Computed values

With r²SCAN+rVV10, we obtain for Cs$_{2}$PbI$_{2}$F$_{2}$ (I4/mmm) a density of 5.47 g/cc, a formation energy with respect to competing phases of 65 meV atom⁻¹ and a cohesive energy of 3.41 eV atom⁻¹.

With r²SCAN+rVV10, we obtain for rubidium titanium oxide (Rb$_{2}$TiO$_{3}$) (Cmce) a density of 3.80 g/cc, a formation energy with respect to competing phases of 24 meV atom⁻¹ and a cohesive energy of 5.18 eV atom⁻¹.

With r²SCAN+rVV10, we obtain for strontium thorium nitride (SrThN$_{2}$) (R-3m) a density of 7.97 g/cc, a formation energy with respect to competing phases of -184 meV atom⁻¹ and a cohesive energy of 6.07 eV atom⁻¹.

Calculations on lithium radium fluoride (LiRaF$_{3}$) (P6$_{3}$/mmc) with r2SCAN yield a density of 7.11 g/cc, a formation energy with respect to competing phases of -21 meV atom⁻¹ and a cohesive energy of 4.87 eV atom⁻¹.

Calculations on PbCO$_{3}$ (R3m) with r2SCAN yield a density of 6.74 g/cc, a formation energy with respect to competing phases of 15 meV atom⁻¹ and a cohesive energy of 5.27 eV atom⁻¹. In experiments on PbCO3 (Pnma), the cohesive energy is 2358.3 kJ/mol (standard enthalpy of atomisation at 298 K). In experiments on PbCO3 (cerussite, Pnma), the density is 6.6 g/cm³ (298 K).

With r²SCAN+rVV10, we obtain for La3MnBi5 (P63/mcm) a density of 9.41 g/cc, a formation energy with respect to competing phases of 34 meV atom⁻¹, a cohesive energy of 4.06 eV atom⁻¹ and a density of states at the Fermi level of 0.39 per eV per atom.

Calculations on PrPdCdZn$_{3}$ intermetallic (R3m) with r2SCAN yield a density of 8.45 g/cc and a density of states at the Fermi level of 0.51 per eV per atom.

Calculations on magnesium zirconium nitride (Mg$_{3}$ZrN$_{2}$) (P-3m1) with r2SCAN yield a density of 3.50 g/cc, a formation energy with respect to competing phases of 48 meV atom⁻¹, a cohesive energy of 4.43 eV atom⁻¹ and a density of states at the Fermi level of 0.21 per eV per atom.

Calculations on potassium zinc tin arsenide (K$_{2}$Zn$_{3}$SnAs$_{4}$) (Cm) with r²SCAN+rVV10 yield a density of 4.68 g/cc, a formation energy with respect to competing phases of 3 meV atom⁻¹, a cohesive energy of 2.71 eV atom⁻¹ and a density of states at the Fermi level of 0.01 per eV per atom.

With r2SCAN, we obtain for LiAuSn (F-43m) a density of 8.45 g/cc, a formation energy with respect to competing phases of 17 meV atom⁻¹ and a density of states at the Fermi level of 0.40 per eV per atom.

Calculations on copper mercury aluminum chloride (CuHgAlCl$_{6}$) (C2) with r²SCAN+D4 yield a density of 3.50 g/cc.

With r2SCAN, we obtain for potassium sodium silver chloride (KNaAg$_{2}$Cl$_{4}$) (Pmmm) a density of 3.72 g/cc and a cohesive energy of 2.98 eV atom⁻¹.

With r2SCAN, we obtain for CsB(OH)$_{4}$·2H$_{2}$O (P2$_{1}$2$_{1}$2) (no spin) a density of 2.64 g/cc and a cohesive energy of 4.09 eV atom⁻¹. In experiments on CsB(OH)4(H2O)2 (α, I-4), the density is 2.51 g/cm³.

With r2SCAN, we obtain for SrPbO3 (Cmcm) a density of 7.87 g/cc, a formation energy with respect to competing phases of 26 meV atom⁻¹ and a cohesive energy of 4.53 eV atom⁻¹. When SrPbO3 (perovskite, Pnma) is measured, the density is 7.828 g/cm³ (from unit-cell volume).

Calculations on K$_{2}$Sr$_{2}$Pt intermetallic (R-3m) with r²SCAN+rVV10 yield a density of 2.95 g/cc, a formation energy with respect to competing phases of 61 meV atom⁻¹, a cohesive energy of 2.72 eV atom⁻¹ and a density of states at the Fermi level of 0.64 per eV per atom.

Calculations on thallium titanium oxide (Tl$_{2}$TiO$_{3}$) (Pnma) with r²SCAN+rVV10 yield a density of 7.50 g/cc, a formation energy with respect to competing phases of -33 meV atom⁻¹ and a cohesive energy of 5.12 eV atom⁻¹.

With r²SCAN+rVV10, we obtain for lead tin bromide (PbSnBr$_{2}$) (R-3m) a density of 4.53 g/cc, a formation energy with respect to competing phases of 453 meV atom⁻¹, a cohesive energy of 2.72 eV atom⁻¹ and a density of states at the Fermi level of 0.06 per eV per atom.

Calculations on rubidium iodide (RbI$_{3}$) (Pnma) with r²SCAN+rVV10 yield a density of 4.52 g/cc, a formation energy with respect to competing phases of -19 meV atom⁻¹ and a cohesive energy of 2.20 eV atom⁻¹.

With r²SCAN+rVV10, we obtain for CaHg2TiCl6 (Fm-3m) a density of 4.46 g/cc, a formation energy with respect to competing phases of 143 meV atom⁻¹ and a cohesive energy of 3.30 eV atom⁻¹.

Calculations on MgAl$_{2}$As$_{2}$S$_{4}$ (P-3m1) with optB86b-vdW yield a density of 3.00 g/cc and a formation energy with respect to competing phases of 47 meV atom⁻¹.

Calculations on YSb$_{2}$O$_{4}$I (P4/mmm) with r²SCAN+rVV10 yield a density of 6.36 g/cc, a formation energy with respect to competing phases of 19 meV atom⁻¹ and a cohesive energy of 4.96 eV atom⁻¹.

Calculations on Be$_{2}$GeSe$_{4}$ (I-4) with r2SCAN yield a density of 4.67 g/cc, a formation energy with respect to competing phases of 44 meV atom⁻¹ and a cohesive energy of 3.71 eV atom⁻¹.

Calculations on AgSeS (Pmn21) with r2SCAN yield a density of 5.55 g/cc, a formation energy with respect to competing phases of 16 meV atom⁻¹, a cohesive energy of 2.85 eV atom⁻¹ and a density of states at the Fermi level of 0.43 per eV per atom.

With r²SCAN+rVV10, we obtain for thallium cadmium tin telluride (Tl$_{2}$CdSnTe$_{4}$) (I-42m) a density of 7.31 g/cc, a formation energy with respect to competing phases of -17 meV atom⁻¹ and a cohesive energy of 2.82 eV atom⁻¹.